Within r2SCAN ΔSCF on r2SCAN+rVV10 geometries, an N atom (in C4H13N2OSn; bonded to 2 C and Sn) of the adsorbed product of the step O-Sn(NMe2)3* + H2O → O-Sn(NMe2)2(OH)* + HNMe2 (earlier: Sn(NMe2)4 binds at O-H and loses NMe2 as HNMe2) on hydroxylated monoclinic HfO2(-111), with 2.3 terminal OH and 2.3 bridging OH per nm² (coverage 0.76 per nm²) (remark: not checked against measurements; the product may have lower forms) is found to have a N 1s binding energy shift with respect to N bound to 2 C and one Sn in gas-phase TDMASn of -0.13 eV, an initial-state N 1s binding-energy shift vs. N bound to 2 C and Sn in gas-phase TDMASn of 0.69 eV and a ΔBE_FS(N 1s) vs. N bonded to 2 C and Sn in gas-phase Sn(N(CH3)2)4 of -0.82 eV.

The band of the Zr-O stretch of O bonded to Hf and Zr (mixed with the antisymmetric Zr-O stretch of O bonded to Hf and three Zr; the lower in wavenumber of 2 such; one mode per cell) at the reacting site after the step O-H* + O-HfCl3* → (O)2HfCl2* + HCl (earlier: HfCl4 binds at O-H and loses Cl as HCl) on hydroxylated monoclinic ZrO2(-111), with 4.5 bridging OH per nm² (1.3 nm² cell) was studied in PBEsol (remark: such values missed their lab check in r2SCAN+rVV10; the product may have lower forms; less sure, as it couples to atoms that were held), where its harmonic wavenumber equals 644 1/cm.

A C atom (bonded to 3 H and B, and to Ir of the surface; one of 3 alike) of intact adsorbed BMe3 on clean Ir(111) (surface coverage 0.98 nm⁻²) was studied in RPBE ΔSCF on r2SCAN+rVV10 geometries (remark: not checked against measurements; at best metastable, as a reacted form is lower), where its core-level C 1s binding-energy shift (relative to C bonded to 3 H and B in gaseous BMe3, after adding the adsorbate-free surface's work function) equals -0.85 eV.

Cl transfer to the surface (MoCl5* → MoCl4* + Cl*) on the Si-terminated (112) slab of tetragonal MoSi2 with a preadsorbed I layer of 5.6 atoms nm⁻² (slab cell with a surface area of 1.24 nm²) was studied in harmonic transition-state theory on r2SCAN+rVV10//rev-vdW-DF2 (remark: the same calculation in rev-vdW-DF2 missed its lab check on clean surfaces' barriers; the surface itself rearranges; the layer rearranges into a higher form than its reference, and a lower one may exist; the search may have missed a lower arrangement of the layer; any barrier to entering the layer is left out), where its log10 γ (reaction probability per gas-phase collision with the surface, no blocking by the layer, 300 °C) equals 0.0.

Within LAK on r2SCAN geometries, a Zn atom (bonded to 4 O; 3.42 Å from the defect) at an O vacancy (charge 0; the missing O was bonded to 3 Ga; nearest metals Ga at 1.4 Å, Ga at 1.6 Å, Ga at 2.0 Å, Zn at 3.4 Å and Ga at 3.5 Å) in amorphous Ga-Zn-O with Ga:Zn = 2:1 (remark: such values missed their lab check; a learned potential made the glass; the sign means little, as η is near 1) is found to have a ⁶⁷Zn C_Q of -19.7 MHz.

Within r2SCAN, Sc solute at the fcc Cu Σ5 (001) twist grain boundary (solute coverage of one atom per 0.64 nm²) (remark: not checked against measurements; may depend strongly on the coverage) is found to have a surface segregation energy from a substitutional site in bulk Cu, solute at its most stable site on either fracture surface (negative if bound) of -0.67 eV.

Within ωB97X-D3(BJ), the transition state of the gas-phase protolysis In(CH3)3 + H2O2 → In(CH3)2(OOH) + CH4 (singlet path) is found to have an imag. freq. (abs. value) of 1222 1/cm and a total Hirshfeld charge of the reactant 1 fragment of 0.13 e.

gaseous TaFCl2 (name: dichlorofluorotantalum) was studied in binary-encounter-Bethe (BEB) theory on G0W0 levels//ωB97X-D3(BJ) (remark: not checked against measurements; a ground state's spin is unsure; spin-contaminated), where its total electron-impact ionization cross section at the peak equals 12.7 Å² and its E(σ_max) for electron-impact ionization equals 72 eV.

Within PBEsol, a monolayer of ZrOI2 isostructural with NbOI2 (energy-minimized from a polar starting model) (remark: not checked against measurements; it has no polar well) is found to have a valence-band maximum (VBM) vs. vacuum above the slab of -5.673 eV and an E_CBM − E_vac (top side) of -4.755 eV.

Within r2SCAN, a substitutional Ca impurity at the Ge site in zincblende GeSi is found to have a Bader charge of the Ca atom in charge state +1 of 1.33 e.

Within HSE06 ΔSCF on r2SCAN+rVV10 geometries, an N atom (in C12H29N3Ta; bonded to C and Ta) of the adsorbed product of the step N-H* + Ta(NtBu)(NEt2)3 → N-Ta(NtBu)(NEt2)2* + HNEt2 on NH2/NH-terminated β-Si3N4(0001) with 6.0 NH2 nm⁻² and 6.0 NH nm⁻² (surface coverage 0.67 nm⁻²) (remark: not checked against measurements; the product may have lower forms) is found to have a core-level N 1s binding-energy shift (relative to N bonded to C and Ta in gaseous Ta(NtBu)(NEt2)3) of -0.79 eV.

Within r2SCAN-D4//ωB97X-D3(BJ), the gas-phase ion-pair formation e⁻ + PdH(hfac) → PdH⁺ + hfac⁻ + e⁻ (hfac: hexafluoroacetylacetonato) (remark: not checked against measurements) is found to have a thermodynamic threshold (T = 0 K) of 7.88 eV.